Simulation summary

DFT (r2SCAN) predicts that Hf<sub>3</sub>Mn<sub>2</sub>Al (P4/mmm, No. 123) has a 5d orbital population per Hf atom (occupied states) of 3.1, an E<sub>F</sub>-referenced center of mass of the occupied Hf 5d partial DOS of -1.99 eV, a 3d orbital population per Mn atom (occupied states) of 6.0, an E<sub>F</sub>-referenced center of mass of the occupied Mn 3d partial DOS of -1.11 eV, a 3p orbital population per Al atom (occupied states) of 2.4 and an E<sub>F</sub>-referenced center of mass of the occupied Al 3p partial DOS of -2.75 eV. DFT (r2SCAN) gives AgAuSn<sub>2</sub> (P2<sub>1</sub>/m, No. 11) a 5p orbital population per Sn atom (occupied states) of 2.6 and an E<sub>F</sub>-referenced center of mass of the occupied Sn 5p partial DOS of -3.44 eV. DFT (r2SCAN) predicts that Sc<sub>2</sub>CoNi (P4/mmm, No. 123) has a 3d orbital population per Sc atom (occupied states) of 2.0, an E<sub>F</sub>-referenced center of mass of the occupied Sc 3d partial DOS of -2.01 eV, a 3d orbital population per Co atom (occupied states) of 7.9, an E<sub>F</sub>-referenced center of mass of the occupied Co 3d partial DOS of -1.95 eV, a 3d orbital population per Ni atom (occupied states) of 8.8 and an E<sub>F</sub>-referenced center of mass of the occupied Ni 3d partial DOS of -2.24 eV. DFT (r2SCAN) predicts that NbMn (Pm-3m) has a 4d orbital population per Nb atom (occupied states) of 4.3, an E<sub>F</sub>-referenced center of mass of the occupied Nb 4d partial DOS of -2.79 eV, a 3d orbital population per Mn atom (occupied states) of 5.9 and an E<sub>F</sub>-referenced center of mass of the occupied Mn 3d partial DOS of -1.91 eV. r2SCAN+rVV10 predicts that BiRh<sub>2</sub>Te<sub>3</sub> (P-3m1, No. 164) has a 5s orbital population per Te atom (occupied states) of 1.8, an E<sub>F</sub>-referenced center of mass of the occupied Te 5s partial DOS of -11.52 eV, a 5p orbital population per Te atom (occupied states) of 4.1 and an E<sub>F</sub>-referenced center of mass of the occupied Te 5p partial DOS of -3.26 eV. r2SCAN+U gives KCo(HCO2)3 (C2/c) a 3p orbital population per K atom (occupied states) of 6.0, a centre of gravity of the occupied K 3p states with respect to the top of the valence band of -11.63 eV, a 3d orbital population per Co atom (occupied states) of 7.2, a centre of gravity of the occupied Co 3d states with respect to the top of the valence band of -2.16 eV, a 1s orbital population per H atom (occupied states) of 0.8 and a centre of gravity of the occupied H 1s states with respect to the top of the valence band of -6.00 eV. DFT (r2SCAN) gives In<sub>2</sub>GaSn (Fm-3m, No. 225) a 5s orbital population per In atom (occupied states) of 1.3, an E<sub>F</sub>-referenced center of mass of the occupied In 5s partial DOS of -4.46 eV, a 5p orbital population per In atom (occupied states) of 1.6, an E<sub>F</sub>-referenced center of mass of the occupied In 5p partial DOS of -4.11 eV, a 4s orbital population per Ga atom (occupied states) of 1.5 and an E<sub>F</sub>-referenced center of mass of the occupied Ga 4s partial DOS of -4.99 eV. r2SCAN+rVV10 gives C<sub>2</sub>H<sub>12</sub>Br<sub>4</sub>HgN<sub>6</sub> (C2/c, No. 15) a 1s orbital population per H atom (occupied states) of 0.5, a centre of gravity of the occupied H 1s states with respect to the top of the valence band of -7.67 eV, a 4p orbital population per Br atom (occupied states) of 5.6 and a centre of gravity of the occupied Br 4p states with respect to the top of the valence band of -0.92 eV. DFT (r2SCAN) gives Cs<sub>4</sub>ZnGe<sub>2</sub>O<sub>7</sub> (P-1, No. 2) a 4p orbital population per Ge atom (occupied states) of 1.0, a centre of gravity of the occupied Ge 4p states with respect to the top of the valence band of -3.84 eV, a 2p orbital population per O atom (occupied states) of 5.2 and a centre of gravity of the occupied O 2p states with respect to the top of the valence band of -2.06 eV. r2SCAN+U gives Cs<sub>2</sub>TlMo<sub>3</sub>F<sub>12</sub> (C2/m, No. 12) a 4d orbital population per Mo atom (occupied states) of 3.8, a centre of gravity of the occupied Mo 4d states with respect to the top of the valence band of -2.78 eV, a 2p orbital population per F atom (occupied states) of 5.6 and a centre of gravity of the occupied F 2p states with respect to the top of the valence band of -4.55 eV. DFT (r2SCAN) gives BaPdSi<sub>4</sub> (C2/m, No. 12) a 5p orbital population per Ba atom (occupied states) of 5.9, an E<sub>F</sub>-referenced center of mass of the occupied Ba 5p partial DOS of -13.54 eV, a 4d orbital population per Pd atom (occupied states) of 9.3, an E<sub>F</sub>-referenced center of mass of the occupied Pd 4d partial DOS of -3.94 eV, a 3p orbital population per Si atom (occupied states) of 2.9 and an E<sub>F</sub>-referenced center of mass of the occupied Si 3p partial DOS of -3.97 eV. DFT (r2SCAN) predicts that Co2AlGe2 (P-3m1) has a 3d orbital population per Co atom (occupied states) of 8.1, an E<sub>F</sub>-referenced center of mass of the occupied Co 3d partial DOS of -1.78 eV, a 3p orbital population per Al atom (occupied states) of 2.1, an E<sub>F</sub>-referenced center of mass of the occupied Al 3p partial DOS of -4.70 eV, a 4s orbital population per Ge atom (occupied states) of 1.3 and an E<sub>F</sub>-referenced center of mass of the occupied Ge 4s partial DOS of -9.46 eV.